Simulation summary

Task: estimate the GGA-PBE result for AlInB6P4Sb4 [Cm].
Answer: near-Fermi-level density of states (DOS, window half-width ≈ 0.4 eV) 0.263 states/eV per atom and ΔH_mix relative to InB3P2Sb2 (Pm) and AlB3P2Sb2 (Pm) 2.735 meV atom⁻¹

Task: estimate the GGA-PBE result for In-site Pb (PbIn) in InGaTe2 [R-3m, rhombohedral] (1/7 substitution).
Answer: near-Fermi-level density of states (DOS, window half-width ≈ 0.4 eV) 0.387 states/eV per atom

Task: estimate the WC result for CsCl-type LiAg.
Answer: near-Fermi-level density of states (DOS, window half-width ≈ 0.4 eV) 0.286 states/eV per atom

Q: What does DFT-LDA give for Pb substituting for Ag (next to 6 Ag and 6 Al) in Ag5Cu2Al5 [P3m1] (20% Pb)?
A: The near-Fermi-level density of states (DOS, window half-width ≈ 0.4 eV) is 0.373 states/eV per atom.

Task: estimate the r²SCAN result for a neutral S-on-Se antisite (site 1 of 2) in Pt2SSe2Te [P3m1] (24-atom cell).
Answer: near-Fermi-level density of states (DOS, window half-width ≈ 0.4 eV) 0.256 states/eV per atom

Task: estimate the r²SCAN result for Sc-site Hf (HfSc) in ScNi2 [Fd-3m, cubic] (1/8 substitution).
Answer: near-Fermi-level density of states (DOS, window half-width ≈ 0.4 eV) 0.742 states/eV per atom

Q: What does GGA-PBE give for neutral N in an interstitial position (N_i) in PtTe [R-3m, rhombohedral] (28 atoms per supercell)?
A: The near-Fermi-level density of states (DOS, window half-width ≈ 0.4 eV) is 0.472 states/eV per atom.

Q: What does DFT-LDA give for In-site Al (AlIn) in Heusler LuAu2In (x_Al = 25%)?
A: The near-Fermi-level density of states (DOS, window half-width ≈ 0.4 eV) is 0.374 states/eV per atom.